{"compound": "sodium copper zinc oxide (NaCuZnO₂)", "space_group": "I4mm", "system": "pressure: 7.5 GPa", "method": "PBE+D3(BJ)", "theoretical band gap [eV]": 0.00}
{"compound": "lead mercury selenide (PbHgSe₂)", "space_group": "P4̄m2", "system": "lattice parameters set to CdHgSe₂ values", "method": "MS2", "remark": "doubtful: so small a gap may close between the k-points", "theoretical band gap [eV]": 0.04}
{"compound": "TiW intermetallic", "space_group": "Cmmm", "system": "biaxial ε∥ = +3%, (010) plane", "method": "PBEsol", "density of states within about 0.2 eV of the Fermi energy [states/eV per atom]": 1.533, "average Fermi velocity [10⁵ m/s]": 3.723}
{"compound": "C1 Si1 W2", "space_group": "R3̄m", "method": "revPBE", "enthalpy of formation [eV/atom]": 0.11}
{"compound": "ZnTiSn intermetallic", "space_group": "P6₃/mmc", "method": "PBEsol", "theoretical band gap [eV]": 0.00}
{"compound": "Ge1 O7 Sc2 Si1", "space_group": "Cm", "method": "mBJ", "remark": "doubtful", "harmonic mean of the directional hole effective masses [m0]": 3.158}
{"compound": "ordered In₀.₅Al₀.₅P", "space_group": "P4̄m2", "method": "r²SCAN+rVV10", "V/N [Å3/atom]": 22.7}
{"compound": "ordered W₀.₅Mo₀.₅O₃", "space_group": "P2₁", "system": "(001) biaxial strain, ε∥ = +2%, ε⊥ = 0", "method": "PBE", "remark": "doubtful", "conduction-band effective mass [m0]": 0.45}